Formula, Space group, Theory, High-frequency dielectric constant ε∞ (r2SCAN)
Tl2ICl, P4/mmm, r²SCAN, 5.95